Simulation summary

Zr3PS4 [No. 166] | PBEsol | average volume per atom: 21 Å³/atom
Cu3Ag [P4/nmm] | r2SCAN | average volume per atom: 13 Å³/atom